Relaxed structures from a DFT study of S on N's site next to Ti on Al's site in AlN (P63mc)

They can include metastable forms and reference structures, such as a clean host or a free molecule. Learned potentials proposed many of the starting structures, and made any amorphous part.

A periodic cell (Al149N149STi, charge +2), relaxed in r2SCAN:
300
Lattice="15.5355 0 0 -7.7677 13.4541 0 0 0 14.9367" pbc="T T T"
Al 3.16 1.802 0.002
Al 12.372 1.802 0.002
Al -1.589 4.529 0.002
Al 1.586 4.529 0.002
Al 4.67 4.491 0.002
Al 7.766 4.489 0
Al 10.862 4.491 0.002
Al -0.001 7.189 -0.001
Al 6.216 7.174 0
Al 9.317 7.174 0
Al -1.554 9.867 -0.001
Al 1.551 9.867 -0.001
Al 7.766 9.854 0.002
Al -6.195 12.506 0.002
Al 6.192 12.506 0.002
Al -3.097 12.551 -0.001
Al -0.001 12.556 -0.001
Al 3.094 12.551 -0.001
S -0.001 1.794 1.759
N 3.159 1.79 1.9
N 6.23 1.799 1.897
N 9.303 1.799 1.897
N 12.373 1.79 1.9
N -1.578 4.533 1.9
N 1.575 4.533 1.9
N 4.659 4.485 1.902
N 7.766 4.488 1.899
N 10.874 4.485 1.902
N -3.122 7.188 1.897
N -0.001 7.181 1.904
N 3.119 7.188 1.897
N 6.216 7.174 1.899
N 9.317 7.174 1.899
N -4.658 9.849 1.897
N 4.655 9.849 1.897
N -1.556 9.866 1.9
N 1.553 9.866 1.9
N 7.766 9.867 1.902
N -6.185 12.513 1.9
N 6.182 12.513 1.9
N -3.104 12.555 1.904
N -0.001 12.558 1.9
N 3.101 12.555 1.904
Al 4.715 0.891 2.499
Al 7.766 0.895 2.494
Al 10.818 0.891 2.499
Al 3.117 3.595 2.506
Al 6.219 3.592 2.492
Al 9.314 3.592 2.492
Al 12.415 3.595 2.506
Al -1.578 6.33 2.499
Al 1.575 6.33 2.499
Al 4.666 6.282 2.492
Al 7.766 6.279 2.491
Al 10.867 6.282 2.492
Al -3.107 8.971 2.494
Al -0.001 8.979 2.493
Al 3.104 8.971 2.494
Al 6.213 8.962 2.492
Al 9.319 8.962 2.492
Al -4.629 11.615 2.499
Al 4.626 11.615 2.499
Al 7.766 11.647 2.506
Al -1.547 11.656 2.493
Al 1.544 11.656 2.493
Al 1.79 0.76 2.589
Al 13.742 0.76 2.589
Al -0.001 3.863 2.589
N 1.571 0.886 4.427
N 4.662 0.897 4.396
N 7.766 0.896 4.392
N 10.871 0.897 4.396
N 13.961 0.886 4.427
N -0.001 3.61 4.427
N 3.102 3.586 4.403
N 6.213 3.587 4.39
N 9.32 3.587 4.39
N 12.431 3.586 4.403
N -1.556 6.281 4.396
N 1.553 6.281 4.396
N 4.659 6.279 4.39
N 7.766 6.279 4.39
N 10.874 6.279 4.39
N -3.107 8.97 4.392
N -0.001 8.971 4.39
N 3.104 8.97 4.392
N 6.212 8.97 4.39
N 9.32 8.97 4.39
N -4.661 11.658 4.396
N -1.554 11.66 4.39
N 1.551 11.66 4.39
N 4.658 11.658 4.396
N 7.766 11.665 4.403
Al -0.001 1.794 4.993
Al 3.127 1.802 5.019
Al 6.22 1.797 4.986
Al 9.313 1.797 4.986
Al 12.405 1.802 5.019
Al -1.573 4.5 5.019
Al 1.57 4.5 5.019
Al 4.667 4.49 4.983
Al 7.766 4.487 4.981
Al 10.865 4.49 4.983
Al -3.115 7.18 4.986
Al -0.001 7.184 4.987
Al 3.112 7.18 4.986
Al 6.215 7.175 4.981
Al 9.318 7.175 4.981
Al -4.661 9.859 4.986
Al -1.554 9.867 4.983
Al 1.551 9.867 4.983
Al 4.658 9.859 4.986
Al 7.766 9.857 4.983
Al -6.211 12.535 5.019
Al 6.208 12.535 5.019
Al -3.102 12.553 4.987
Al -0.001 12.556 4.983
Al 3.099 12.553 4.987
N -0.001 1.794 6.896
N 3.106 1.794 6.908
N 6.214 1.795 6.882
N 9.319 1.795 6.882
N 12.427 1.794 6.908
N -1.555 4.485 6.908
N 1.552 4.485 6.908
N 4.661 4.486 6.88
N 7.766 4.485 6.879
N 10.871 4.486 6.88
N -3.11 7.176 6.882
N -0.001 7.177 6.882
N 3.107 7.176 6.882
N 6.213 7.175 6.879
N 9.319 7.175 6.879
N -4.663 9.865 6.882
N -1.555 9.867 6.88
N 1.552 9.867 6.88
N 4.66 9.865 6.882
N 7.766 9.864 6.88
N -6.215 12.557 6.908
N -3.107 12.556 6.882
N -0.001 12.557 6.88
N 3.104 12.556 6.882
N 6.212 12.557 6.908
Al 1.553 0.897 7.493
Al 4.671 0.892 7.475
Al 7.766 0.896 7.47
Al 10.862 0.892 7.475
Al 13.98 0.897 7.493
Al -0.001 3.589 7.493
Al 3.117 3.595 7.479
Al 6.216 3.59 7.47
Al 9.316 3.59 7.47
Al 12.415 3.595 7.479
Al -1.556 6.292 7.475
Al 1.553 6.292 7.475
Al 4.662 6.281 7.47
Al 7.766 6.279 7.469
Al 10.87 6.281 7.47
Al -3.107 8.97 7.47
Al -0.001 8.974 7.471
Al 3.104 8.97 7.47
Al 6.212 8.966 7.47
Al 9.32 8.966 7.47
Al 7.766 11.647 7.479
Al -4.652 11.653 7.475
Al -1.552 11.658 7.471
Al 1.549 11.658 7.471
Al 4.649 11.653 7.475
N 1.547 0.9 9.417
N 4.667 0.893 9.369
N 7.766 0.895 9.368
N 10.865 0.893 9.369
N 13.986 0.9 9.417
N -0.001 3.582 9.417
N 3.115 3.593 9.372
N 6.214 3.588 9.369
N 9.318 3.588 9.369
N 12.418 3.593 9.372
N -1.555 6.288 9.369
N 1.552 6.288 9.369
N 4.66 6.28 9.369
N 7.766 6.279 9.368
N 10.872 6.28 9.369
N -3.107 8.971 9.368
N -0.001 8.972 9.369
N 3.104 8.971 9.368
N 6.212 8.968 9.369
N 9.32 8.968 9.369
N 7.766 11.65 9.372
N -4.654 11.656 9.369
N -1.553 11.659 9.369
N 1.55 11.659 9.369
N 4.651 11.656 9.369
Al 3.132 1.804 9.941
Al 12.4 1.804 9.941
Al -1.577 4.503 9.941
Al 1.574 4.503 9.941
Al -6.211 12.529 9.941
Al 6.208 12.529 9.941
Al -0.001 1.794 9.981
Al 6.22 1.796 9.956
Al 9.312 1.796 9.956
Al 4.671 4.492 9.959
Al 7.766 4.487 9.958
Al 10.862 4.492 9.96
Al -3.114 7.181 9.956
Al -0.001 7.184 9.957
Al 3.111 7.181 9.956
Al 6.215 7.175 9.958
Al 9.318 7.175 9.958
Al -4.66 9.859 9.956
Al -1.554 9.867 9.957
Al 1.551 9.867 9.957
Al 4.657 9.859 9.956
Al 7.766 9.853 9.959
Al -3.101 12.553 9.957
Al -0.001 12.556 9.957
Al 3.098 12.553 9.957
N 3.139 1.806 11.84
N 12.394 1.806 11.84
N -1.582 4.508 11.84
N 1.579 4.508 11.84
N -6.209 12.523 11.84
N 6.206 12.523 11.84
N 6.221 1.798 11.855
N 9.312 1.798 11.855
N 4.666 4.489 11.86
N 7.766 4.487 11.857
N 10.867 4.489 11.86
N -3.116 7.181 11.855
N -0.001 7.177 11.859
N 3.113 7.181 11.855
N 6.215 7.175 11.857
N 9.318 7.175 11.857
N -4.662 9.858 11.855
N -1.555 9.866 11.857
N 1.552 9.866 11.857
N 4.659 9.858 11.855
N 7.766 9.859 11.86
N -3.107 12.556 11.859
N -0.001 12.557 11.857
N 3.104 12.556 11.859
N -0.001 1.794 12.025
Al 1.652 0.839 12.346
Al 13.88 0.839 12.346
Al -0.001 3.704 12.346
Al 4.688 0.893 12.442
Al 7.766 0.895 12.444
Al 10.845 0.893 12.442
Al 3.123 3.598 12.44
Al 6.219 3.59 12.446
Al 9.313 3.59 12.446
Al 12.41 3.598 12.44
Al -1.566 6.306 12.442
Al 1.563 6.306 12.442
Al 4.665 6.283 12.446
Al 7.766 6.279 12.446
Al 10.868 6.283 12.446
Al -3.107 8.971 12.444
Al -0.001 8.976 12.446
Al 3.104 8.971 12.444
Al 6.211 8.963 12.446
Al 9.321 8.963 12.446
Al -4.644 11.638 12.442
Al 4.641 11.638 12.442
Al 7.766 11.641 12.44
Al -1.55 11.657 12.446
Al 1.547 11.657 12.446
N 1.641 0.846 14.275
N 13.892 0.846 14.275
N 4.679 0.893 14.343
N 7.766 0.893 14.343
N 10.854 0.893 14.343
Ti -0.001 1.794 14.321
N 3.102 3.586 14.348
N 6.213 3.588 14.348
N 9.319 3.588 14.348
N 12.431 3.586 14.348
N -0.001 3.69 14.275
N -1.561 6.298 14.343
N 1.558 6.298 14.343
N 4.659 6.279 14.348
N 7.766 6.279 14.346
N 10.873 6.279 14.348
N -3.105 8.971 14.343
N -0.001 8.973 14.346
N 3.102 8.971 14.343
N 6.212 8.969 14.348
N 9.32 8.969 14.348
N -4.649 11.646 14.343
N 4.646 11.646 14.343
N -1.552 11.658 14.346
N 1.549 11.658 14.346
N 7.766 11.665 14.348
Al 6.228 1.796 14.935
Al 9.304 1.796 14.935
Al -3.118 7.188 14.935
Al 3.116 7.188 14.935
Al -4.656 9.852 14.935
Al 4.653 9.852 14.935

A periodic cell (Al149N149STi, charge +1, net moment 1 μB), relaxed in r2SCAN:
300
Lattice="15.5355 0 0 -7.7677 13.4541 0 0 0 14.9367" pbc="T T T"
Al 6.232 1.798 -0.001
Al 9.303 1.798 -0.001
Al 4.665 4.49 0.001
Al 7.767 4.491 0
Al 10.869 4.49 0.001
Al -3.116 7.186 -0.001
Al 6.217 7.176 0
Al 9.317 7.176 0
Al -4.654 9.852 -0.001
Al 7.767 9.865 0
S 0 1.79 1.78
N 3.167 1.791 1.905
N 6.233 1.801 1.9
N 9.301 1.801 1.9
N 12.367 1.792 1.905
N -1.583 4.536 1.906
N 1.581 4.536 1.906
N 4.663 4.487 1.903
N 7.767 4.49 1.9
N 10.871 4.487 1.903
N -3.122 7.189 1.899
N -0.001 7.182 1.904
N 3.121 7.189 1.899
N 6.217 7.176 1.9
N 9.317 7.176 1.9
N -4.656 9.848 1.899
N 4.655 9.848 1.899
N -1.555 9.866 1.9
N 1.554 9.866 1.9
N 7.767 9.868 1.902
N -6.18 12.51 1.901
N 6.179 12.51 1.901
N -3.101 12.554 1.904
N 0 12.559 1.9
N 3.1 12.555 1.904
Al 4.715 0.893 2.497
Al 7.767 0.896 2.494
Al 10.819 0.893 2.497
Al 3.117 3.595 2.501
Al 6.22 3.593 2.491
Al 9.315 3.593 2.491
Al 12.417 3.595 2.501
Al -1.577 6.326 2.496
Al 1.576 6.326 2.496
Al 4.667 6.283 2.49
Al 7.767 6.28 2.491
Al 10.868 6.283 2.49
Al -3.106 8.97 2.494
Al 0 8.977 2.491
Al 3.105 8.97 2.494
Al 6.215 8.965 2.49
Al 9.32 8.965 2.49
Al -4.629 11.616 2.496
Al 4.628 11.617 2.496
Al -1.546 11.656 2.491
Al 1.545 11.656 2.491
Al 7.767 11.653 2.499
Al 1.786 0.763 2.582
Al 13.748 0.763 2.582
Al -0.001 3.854 2.577
N 1.578 0.884 4.428
N 4.666 0.896 4.397
N 7.767 0.895 4.392
N 10.868 0.896 4.397
N 13.957 0.884 4.428
N -0.001 3.614 4.426
N 3.105 3.587 4.402
N 6.215 3.588 4.39
N 9.32 3.588 4.39
N 12.429 3.587 4.402
N -1.556 6.284 4.396
N 1.555 6.284 4.396
N 4.661 6.28 4.39
N 7.767 6.28 4.39
N 10.874 6.28 4.39
N -3.106 8.971 4.392
N 0 8.972 4.39
N 3.105 8.971 4.392
N 6.213 8.97 4.39
N 9.321 8.97 4.39
N -4.658 11.657 4.396
N -1.552 11.659 4.39
N 1.551 11.659 4.39
N 4.657 11.657 4.396
N 7.767 11.665 4.4
Al -0.001 1.795 4.98
Al 3.129 1.802 5.014
Al 6.221 1.797 4.986
Al 9.313 1.797 4.986
Al 12.406 1.802 5.014
Al -1.57 4.5 5.012
Al 1.569 4.5 5.012
Al 4.667 4.49 4.981
Al 7.767 4.488 4.981
Al 10.867 4.49 4.982
Al -3.113 7.18 4.985
Al 0 7.183 4.985
Al 3.112 7.18 4.985
Al 6.215 7.176 4.981
Al 9.319 7.176 4.981
Al -4.66 9.859 4.985
Al -1.553 9.867 4.983
Al 1.552 9.867 4.983
Al 4.659 9.86 4.985
Al 7.767 9.86 4.981
Al -6.21 12.536 5.014
Al 6.209 12.536 5.014
Al -3.1 12.554 4.985
Al 0 12.556 4.983
Al 3.1 12.554 4.985
N 0 1.793 6.882
N 3.109 1.794 6.903
N 6.216 1.796 6.881
N 9.319 1.796 6.881
N 12.425 1.794 6.903
N -1.555 4.486 6.901
N 1.554 4.486 6.901
N 4.663 4.487 6.878
N 7.767 4.486 6.879
N 10.871 4.487 6.878
N -3.11 7.176 6.881
N 0 7.178 6.88
N 3.109 7.176 6.881
N 6.214 7.176 6.879
N 9.32 7.176 6.879
N -4.661 9.864 6.881
N -1.554 9.866 6.88
N 1.553 9.866 6.88
N 4.66 9.864 6.881
N 7.767 9.864 6.878
N -6.213 12.556 6.903
N -3.105 12.556 6.88
N 0 12.557 6.88
N 3.104 12.556 6.88
N 6.212 12.556 6.903
Al 1.551 0.899 7.487
Al 4.671 0.892 7.473
Al 7.767 0.896 7.471
Al 10.864 0.892 7.473
Al 13.983 0.899 7.487
Al -0.001 3.586 7.485
Al 3.116 3.595 7.476
Al 6.216 3.59 7.471
Al 9.318 3.59 7.471
Al 12.418 3.595 7.476
Al -1.555 6.288 7.474
Al 1.554 6.288 7.474
Al 4.663 6.281 7.471
Al 7.767 6.279 7.47
Al 10.872 6.281 7.471
Al -3.106 8.97 7.471
Al 0 8.972 7.472
Al 3.105 8.97 7.471
Al 6.214 8.967 7.471
Al 9.321 8.967 7.471
Al 7.767 11.649 7.476
Al -4.652 11.654 7.473
Al -1.551 11.658 7.472
Al 1.55 11.658 7.472
Al 4.651 11.654 7.473
N 1.548 0.9 9.401
N 4.67 0.892 9.365
N 7.767 0.895 9.367
N 10.865 0.892 9.365
N 13.986 0.9 9.401
N -0.001 3.58 9.397
N 3.116 3.594 9.365
N 6.215 3.589 9.369
N 9.319 3.589 9.369
N 12.419 3.594 9.365
N -1.554 6.286 9.367
N 1.553 6.286 9.367
N 4.662 6.28 9.369
N 7.767 6.279 9.369
N 10.873 6.28 9.369
N -3.106 8.969 9.368
N 0 8.97 9.369
N 3.105 8.969 9.368
N 6.214 8.969 9.369
N 9.321 8.969 9.369
N -4.653 11.655 9.366
N -1.552 11.659 9.369
N 1.551 11.659 9.369
N 4.652 11.655 9.366
N 7.767 11.65 9.366
Al 3.129 1.803 9.939
Al 12.406 1.803 9.939
Al -1.569 4.496 9.944
Al 1.567 4.496 9.945
Al -6.21 12.536 9.94
Al 6.21 12.536 9.94
Al -0.001 1.795 9.997
Al 6.22 1.796 9.957
Al 9.315 1.796 9.957
Al 4.668 4.49 9.961
Al 7.767 4.487 9.959
Al 10.867 4.49 9.961
Al -3.11 7.178 9.958
Al 0 7.179 9.96
Al 3.109 7.178 9.958
Al 6.215 7.175 9.959
Al 9.32 7.175 9.959
Al -4.659 9.86 9.957
Al -1.553 9.866 9.958
Al 1.552 9.866 9.959
Al 4.658 9.861 9.957
Al 7.767 9.858 9.961
Al -3.102 12.554 9.958
Al 0 12.556 9.958
Al 3.101 12.554 9.959
N 3.144 1.806 11.828
N 12.391 1.806 11.828
N -1.579 4.502 11.833
N 1.578 4.502 11.833
N -6.206 12.521 11.831
N 6.205 12.522 11.832
N 6.223 1.798 11.854
N 9.312 1.798 11.854
N 4.666 4.489 11.86
N 7.767 4.488 11.858
N 10.868 4.489 11.86
N -3.113 7.179 11.855
N 0 7.175 11.859
N 3.112 7.179 11.855
N 6.215 7.176 11.858
N 9.319 7.176 11.858
N -4.659 9.857 11.855
N -1.553 9.866 11.858
N 1.553 9.866 11.858
N 4.658 9.857 11.855
N 7.767 9.862 11.861
N -3.105 12.556 11.859
N 0 12.557 11.857
N 3.104 12.557 11.859
N 0 1.79 11.98
Al 1.647 0.845 12.361
Al 13.888 0.845 12.363
Al 4.684 0.896 12.444
Al 7.767 0.896 12.445
Al 10.851 0.896 12.444
Al 3.116 3.594 12.442
Al 6.218 3.59 12.447
Al 9.316 3.59 12.447
Al 12.419 3.594 12.442
Al -0.001 3.683 12.398
Al -1.563 6.293 12.446
Al 1.562 6.293 12.446
Al 4.663 6.282 12.447
Al 7.767 6.28 12.447
Al 10.871 6.282 12.447
Al -3.105 8.968 12.445
Al 0 8.971 12.448
Al 3.105 8.968 12.445
Al 6.213 8.966 12.447
Al 9.322 8.966 12.447
Al -4.647 11.641 12.444
Al 4.646 11.641 12.444
Al -1.55 11.657 12.447
Al 1.549 11.657 12.447
Al 7.767 11.652 12.44
N 1.715 0.82 14.257
N 13.82 0.822 14.257
N 4.696 0.894 14.344
N 7.767 0.894 14.343
N 10.839 0.894 14.344
N 6.216 3.591 14.349
N 9.319 3.591 14.349
N -0.001 3.742 14.268
N -1.567 6.305 14.346
N 1.566 6.304 14.346
N 4.663 6.281 14.349
N 7.767 6.281 14.346
N 10.871 6.281 14.349
N -3.105 8.97 14.344
N 0 8.973 14.347
N 3.104 8.97 14.344
N 6.215 8.971 14.349
N 9.32 8.971 14.349
N -4.641 11.635 14.344
N 4.64 11.636 14.344
N -1.549 11.657 14.347
N 1.548 11.657 14.347
N 7.767 11.673 14.349
Ti 0.004 1.721 14.365
N 3.105 3.588 14.351
N 12.429 3.588 14.351
Al 3.163 1.796 14.935
Al 12.373 1.796 14.935
Al -1.56 4.518 14.933
Al 1.559 4.518 14.933
Al -0.001 7.182 14.932
Al 3.115 7.186 14.935
Al -1.553 9.865 14.935
Al 1.552 9.865 14.935
Al 4.653 9.852 14.935
Al -6.184 12.523 14.933
Al 6.183 12.525 14.932
Al -3.097 12.553 14.932
Al 0 12.557 14.935
Al 3.096 12.553 14.932

A periodic cell (Al149N149STi, net moment 2 μB), relaxed in r2SCAN:
300
Lattice="15.5355 0 0 -7.7677 13.4541 0 0 0 14.9367" pbc="T T T"
Al -0.003 1.793 0.001
Al 3.098 1.785 0.002
Al 6.221 1.785 0.002
Al 9.321 1.793 0.001
Al 12.427 1.794 0
Al -1.557 4.484 0.001
Al 10.875 4.484 0.001
Al -3.109 7.176 0
Al -0.014 7.174 0.002
Al 9.332 7.174 0.002
Al -4.661 9.867 0.002
Al -1.556 9.867 0.002
Al 1.548 9.878 0.002
Al 7.771 9.878 0.002
Al -6.216 12.557 0
Al -3.109 12.556 0.002
Al -0.001 12.557 0
Al 3.105 12.559 0.001
Al 6.213 12.559 0.001
N 4.659 4.246 1.799
N 2.899 7.295 1.799
N 6.42 7.295 1.799
N -0.006 1.793 1.902
N 3.084 1.755 1.899
N 6.234 1.755 1.899
N 9.324 1.793 1.902
N 12.427 1.794 1.9
N -1.558 4.482 1.902
N 1.555 4.487 1.904
N 7.763 4.487 1.904
N 10.876 4.482 1.902
Ti 4.659 6.279 1.912
N -3.109 7.178 1.898
N -0.046 7.177 1.899
N 9.364 7.177 1.899
N -4.657 9.869 1.901
N -1.56 9.869 1.901
N 1.529 9.904 1.899
N 4.659 9.863 1.904
N 7.789 9.904 1.899
N -6.214 12.556 1.898
N -3.109 12.552 1.901
N -0.003 12.556 1.898
N 3.107 12.561 1.902
N 6.211 12.561 1.902
Al 1.541 0.885 2.489
Al 4.659 0.893 2.482
Al 7.777 0.885 2.489
Al 10.877 0.899 2.489
Al 13.977 0.899 2.489
Al 3.102 3.549 2.485
Al 6.217 3.549 2.485
Al -0.001 3.588 2.488
Al 9.32 3.588 2.488
Al 12.427 3.584 2.489
Al -1.571 6.275 2.489
Al 1.516 6.295 2.485
Al 7.802 6.295 2.485
Al 10.89 6.275 2.489
Al -3.109 8.969 2.487
Al -0.005 8.972 2.482
Al 3.074 8.992 2.485
Al 6.244 8.992 2.485
Al 9.324 8.972 2.482
Al -4.663 11.661 2.487
Al -1.554 11.661 2.487
Al 1.547 11.676 2.489
Al 4.659 11.66 2.488
Al 7.772 11.676 2.489
S 4.659 6.279 4.25
N 1.536 0.882 4.391
N 4.659 0.889 4.393
N 7.782 0.882 4.391
N 10.877 0.899 4.39
N 13.977 0.899 4.39
N 3.076 3.532 4.399
N 6.243 3.532 4.399
N -0.005 3.586 4.392
N 9.323 3.586 4.392
N 12.427 3.584 4.39
N -1.576 6.272 4.391
N 1.489 6.281 4.399
N 7.83 6.281 4.399
N 10.894 6.272 4.391
N -3.109 8.969 4.39
N -0.009 8.974 4.393
N 3.072 9.023 4.399
N 6.246 9.023 4.399
N 9.327 8.974 4.393
N -4.663 11.661 4.39
N -1.554 11.661 4.39
N 1.547 11.682 4.391
N 4.659 11.665 4.392
N 7.771 11.682 4.391
Al 3.084 1.748 4.984
Al 6.235 1.748 4.984
Al -0.007 1.792 4.979
Al 9.325 1.792 4.979
Al 12.427 1.794 4.98
Al -1.56 4.481 4.979
Al 1.545 4.481 4.985
Al 7.773 4.481 4.985
Al 10.878 4.481 4.979
Al -3.109 7.177 4.983
Al -0.052 7.179 4.984
Al 9.37 7.18 4.984
Al -4.656 9.87 4.978
Al -1.562 9.87 4.978
Al 1.524 9.908 4.984
Al 4.659 9.875 4.985
Al 7.795 9.908 4.984
Al -3.109 12.55 4.978
Al -6.214 12.557 4.983
Al -0.003 12.557 4.983
Al 3.107 12.563 4.979
Al 6.212 12.563 4.979
Al 4.659 4.236 5.058
Al 2.89 7.3 5.058
Al 6.429 7.3 5.058
N -0.002 1.793 6.879
N 3.103 1.785 6.885
N 6.215 1.785 6.885
N 9.321 1.793 6.879
N 12.427 1.794 6.88
N -1.557 4.485 6.879
N 1.552 4.485 6.889
N 4.659 4.454 6.915
N 7.766 4.485 6.889
N 10.875 4.485 6.88
N -3.109 7.178 6.883
N -0.011 7.178 6.885
N 3.078 7.191 6.915
N 6.24 7.191 6.915
N 9.329 7.178 6.885
N -4.659 9.868 6.879
N -1.558 9.868 6.879
N 1.546 9.873 6.885
N 4.659 9.866 6.889
N 7.773 9.873 6.885
N -6.213 12.556 6.883
N -3.109 12.554 6.879
N -0.004 12.556 6.883
N 3.105 12.559 6.879
N 6.214 12.559 6.879
Al 1.547 0.892 7.474
Al 4.659 0.889 7.473
Al 7.772 0.892 7.474
Al 10.875 0.898 7.47
Al 13.979 0.898 7.47
Al -0.007 3.585 7.469
Al 3.09 3.573 7.495
Al 6.228 3.573 7.495
Al 9.326 3.585 7.469
Al 12.427 3.586 7.47
Al -1.562 6.276 7.474
Al 1.531 6.273 7.495
Al 4.659 6.279 7.454
Al 7.787 6.273 7.495
Al 10.88 6.277 7.474
Al -3.109 8.971 7.472
Al -0.008 8.973 7.472
Al 3.1 8.99 7.495
Al 6.218 8.99 7.495
Al 9.326 8.973 7.472
Al -4.661 11.66 7.472
Al -1.556 11.66 7.472
Al 1.551 11.667 7.474
Al 4.659 11.667 7.469
Al 7.768 11.667 7.474
N 1.549 0.896 9.37
N 4.659 0.893 9.368
N 7.769 0.896 9.37
N 10.874 0.898 9.369
N 13.98 0.898 9.369
N -0.006 3.585 9.365
N 3.103 3.584 9.384
N 6.216 3.584 9.384
N 9.324 3.585 9.365
N 12.427 3.587 9.369
N -1.558 6.277 9.37
N 1.548 6.278 9.384
N 4.659 6.279 9.357
N 7.771 6.278 9.384
N 10.876 6.277 9.37
N -3.109 8.97 9.37
N -0.005 8.971 9.368
N 3.104 8.974 9.384
N 6.214 8.974 9.384
N 9.323 8.971 9.368
N -4.662 11.66 9.37
N -1.555 11.66 9.37
N 1.552 11.664 9.37
N 4.659 11.666 9.365
N 7.766 11.664 9.37
Al -0.004 1.793 9.96
Al 3.105 1.785 9.961
Al 6.213 1.785 9.961
Al 9.322 1.793 9.96
Al 12.427 1.794 9.96
Al -1.557 4.483 9.96
Al 1.543 4.48 9.96
Al 4.659 4.488 9.965
Al 7.775 4.48 9.96
Al 10.875 4.483 9.96
Al -3.109 7.176 9.961
Al -0.009 7.18 9.961
Al 3.109 7.174 9.965
Al 6.21 7.174 9.965
Al 9.328 7.18 9.961
Al -4.66 9.868 9.962
Al -1.557 9.868 9.962
Al 1.545 9.871 9.961
Al 4.659 9.877 9.96
Al 7.774 9.871 9.961
Al -6.215 12.557 9.961
Al -3.109 12.555 9.962
Al -0.002 12.557 9.961
Al 3.106 12.56 9.96
Al 6.212 12.56 9.96
N 1.543 4.479 11.846
N 7.776 4.48 11.846
N 4.659 9.877 11.846
N -0.003 1.793 11.858
N 3.106 1.785 11.852
N 6.213 1.785 11.852
N 9.321 1.793 11.858
N 12.427 1.794 11.858
N -1.556 4.484 11.858
N 4.659 4.49 11.87
N 10.875 4.484 11.858
N -3.109 7.177 11.857
N -0.01 7.18 11.852
N 3.11 7.173 11.87
N 6.209 7.173 11.87
N 9.328 7.18 11.852
N -4.661 9.867 11.859
N -1.556 9.867 11.859
N 1.544 9.871 11.852
N 7.774 9.871 11.852
N -6.214 12.557 11.857
N -3.109 12.556 11.859
N -0.003 12.557 11.857
N 3.106 12.559 11.858
N 6.213 12.559 11.858
Al 1.55 0.895 12.448
Al 4.659 0.895 12.45
Al 7.768 0.895 12.448
Al 10.874 0.897 12.45
Al 13.98 0.897 12.45
Al 3.093 3.579 12.429
Al 6.225 3.579 12.429
Al 12.427 3.587 12.45
Al -1.558 6.278 12.448
Al 1.538 6.272 12.429
Al 7.78 6.272 12.429
Al 10.876 6.278 12.448
Al -3.109 8.97 12.45
Al 3.104 8.985 12.429
Al 6.214 8.985 12.429
Al 9.322 8.971 12.45
Al -4.662 11.66 12.45
Al -1.555 11.66 12.45
Al 1.551 11.663 12.448
Al 7.767 11.663 12.448
Al -0.005 3.586 12.451
Al 9.324 3.586 12.451
Al 4.659 6.279 12.486
Al -0.003 8.971 12.45
Al 4.659 11.665 12.451
N 1.546 0.892 14.344
N 4.659 0.896 14.349
N 7.772 0.892 14.344
N 10.875 0.898 14.348
N 13.979 0.898 14.348
N -0.006 3.585 14.35
N 3.078 3.566 14.311
N 6.24 3.566 14.311
N 9.325 3.585 14.35
N 12.427 3.586 14.348
N -1.562 6.276 14.344
N 1.519 6.266 14.311
N 7.799 6.266 14.311
N 10.881 6.276 14.344
N -3.109 8.97 14.348
N -0.002 8.97 14.349
N 3.101 9.005 14.311
N 6.218 9.005 14.311
N 9.32 8.97 14.349
N -4.662 11.66 14.348
N -1.555 11.66 14.348
N 1.551 11.668 14.344
N 4.659 11.666 14.35
N 7.767 11.668 14.344
N 4.659 6.279 14.421
Al 4.659 4.396 14.884
Al 1.552 4.485 14.932
Al 7.766 4.485 14.932
Al 3.029 7.22 14.884
Al 6.29 7.22 14.884
Al 4.659 9.867 14.932
